Computed values

With r²SCAN, we obtain for an O atom (bonded to 3 Ga; 2.71 Å from the defect) at interstitial H (charge -1; as H on metal; nearest metals Ga at 1.5 Å, Ga at 2.2 Å, Ga at 2.7 Å, Ga at 2.8 Å and Ga at 2.9 Å) in amorphous Ga2O3 (remark: such values missed their lab check; a learned potential made the glass; usually not the lowest form at this charge) a ¹⁷O quadrupolar coupling constant C_Q of 4.96 MHz and an EFG tensor asymmetry of 0.20.
With LAK on r2SCAN geometries, we obtain for an O atom (bonded to 1 Ga and 3 Zn; 2.91 Å from the defect) at an O vacancy with one H 2.1 Å away (charge -1; as H on metal; the missing O was bonded to 2 Ga and 1 Zn; the metals nearest to the vacant site are Ga at 1.4 Å, Ga at 1.4 Å, Zn at 2.1 Å, In at 3.1 Å and Zn at 3.1 Å) in a-InGaZnO (In:Ga:Zn = 1:1:2) (remark: such values missed their lab check; a learned potential made the glass; metals trap two of the electrons, and in HSE06 such forms are almost never as stable as charge +1) a ¹⁷O quadrupolar coupling constant C_Q of 2.29 MHz.
Calculations on an O atom (bonded to 2 Ga and 1 Zn at 1.84 to 2.11 Å) in amorphous Ga-Zn oxide (Ga:Zn = 1:1) (defect-free, quenched sample 4) with r2SCAN with semicore states (remark: such values missed their lab check; a learned potential made the glass; the sign means little, as η is near 1) yield a ¹⁷O quadrupolar coupling constant C_Q of -4.26 MHz.
With HSE06 on r2SCAN geometries, we obtain for an O atom (bonded to 2 Ga and 1 Zn; 3.44 Å from the defect) at interstitial H (charge -1; as a hydroxyl; nearest metals Zn at 2.5 Å, Ga at 2.5 Å, Ga at 2.6 Å, Ga at 2.6 Å and Ga at 2.8 Å) in amorphous oxide of Ga and Zn in the atomic ratio 5:1 (remark: such values missed their lab check; a learned potential made the glass; metals trap two of the electrons) a ¹⁷O quadrupolar coupling constant C_Q of 5.60 MHz.